crystal, space group, method, result
orthorhombic PtBa3, Cmcm, r²SCAN+rVV10, average Bader charge of Ba 0.68 e; average Bader charge of Pt -2.04 e
KAs4O6At, P6/mmm, r²SCAN+rVV10, hull distance 0.0 meV/atom; crystallographic density Dx 4.85 g/cc; formation enthalpy with spin-orbit coupling -1.359 eV/atom
CaEuP2O7, P-1, hybrid DFT (HSE06), computed band gap Eg 3.24 eV
rhombohedral SnCrTe3, R-3, r²SCAN+rVV10, net magnetization 0.20 T; spin polarization ratio at the Fermi level 17 %